Computed values

[PBEsol] chalcopyrite ZGP, +1% uniaxial strain along [001]: static permittivity = 13.9; vs experiment: unstrained ZnGeP2 (chalcopyrite, I-42d): static permittivity = 11.48